InAl3As4 in P-43m, Ti on Al's site, an ordered alloy / HSE06 / Ti–As nearest-neighbour bond length for charge +1 2.48 Å / Δr(Ti) from the lattice site, q = +1 0.01 Å / Ti–As nearest-neighbour bond length for charge 0 2.54 Å / Δr(Ti) from the lattice site, q = 0 0.01 Å / Ti–As nearest-neighbour bond length for charge -1 2.58 Å / Δr(Ti) from the lattice site, q = -1 0.01 Å